DFT results

We ran r2SCAN+rVV10 on the ZrV2C (041) surface (space group Cmmm, orthorhombic) and found that its surface energy is 2.57 J/m2. When the Y4Co3Ga16 (110) surface (space group P4/mmm, tetragonal) (non-spin-polarized) is calculated with DFT-r2SCAN, the surface energy is 1.33 J/m2.